DFT results

1. Hf2ZrSnS8 [P1], P = 1 GPa: r2SCANh calculated E_gap 1.4 eV
2. RaMoF6 [R-3m], biaxially strained by +2% in the (11-20) plane, cell otherwise fixed: r2SCANh calculated E_gap 1.7 eV
3. Na4BaAs2 [R-3m], +3% biaxial strain in the (10-10) plane, other dimensions held: HSE06 calculated E_gap 1.0 eV
4. C6H3Cl2NO2 [P2_1/m], P = 4 GPa: evGW0@r2SCAN calculated E_gap 4.7 eV
5. In3Ag2Co2Sb3 [P3m1], P = 8 GPa: LDA (VWN) calculated E_gap 0.0 eV
6. NbSn2 [Fddd], P = 1 GPa: PBEsol calculated E_gap 0.0 eV [experiment: NbSn2 (Fddd) at ambient pressure: band gap 0 eV (a metal, no gap)]
7. CuAlS2 (copper aluminum sulfide) [P1]: PBEsol calculated E_gap 0.8 eV [experiment: CuAlS2 (chalcopyrite): band gap 3.5 eV (approximate)]
8. Co2AuCu2In [P3m1], P = 4 GPa: r2SCAN-L calculated E_gap 0.0 eV
9. CdCoO2 [P4/mmm]: LDA calculated E_gap 0.0 eV
10. Pb2GeSi [R3m]: HSE06 calculated E_gap 0.0 eV
11. Ni3Au2CuSn2 [Pm], +2.4% [100] uniaxial strain: optPBE-vdW calculated E_gap 0.0 eV
12. SrCaZnS3 [Cmcm]: HSE12s calculated E_gap 3.5 eV
13. PtHg8 [I4/mmm]: r2SCAN calculated E_gap 0.0 eV
14. Ti2SnPtTe8 [P2/m]: HSE06+D3(BJ) calculated E_gap 0.0 eV
15. LuInCl2Br4 [C2]: r2SCAN+D3(BJ) calculated E_gap 3.2 eV
16. MnNi5Ga4 [P4/mmm], lattice parameters set to MnNi5Al4 values: PBEsol calculated E_gap 0.0 eV